DFT results

HfZrSe2Te2 (P2/m) by DFT-LDA -> N(E) within ~0.4 eV of E_F 0.260 states/eV per atom